Formula; Symmetry; Method; Result
monoclinic W2Ni8Pt; C2/m; r²SCAN; "elastic constant (C11) 417 GPa; elastic constant (C12) 212 GPa; elastic constant (C13) 139 GPa; elastic constant (C22) 344 GPa; elastic constant (C23) 200 GPa; elastic constant (C33) 387 GPa"
tetragonal FeNiRh2; I4/mmm; r²SCAN; largest spin moment within a sphere 3.28 μB